Computed values

rev-vdW-DF2 run on reaction Rh(hfac)(CO)2* → Rh(hfac)(CO)* + CO* on Rh(211) precovered with 5.6 O per nm², 1.78 nm² cell, hfac: hexafluoroacetylacetonate finished: TS Rh···C distance (bond cleavage) = 2.76 angstrom, magnitude of the TS imaginary frequency with the slab atoms held fixed = 122 cm-1, total net Bader charge of the adsorbed species in the TS geometry = -0.55 e, E_ZPE(TS) − E_ZPE(IS) = -0.02 eV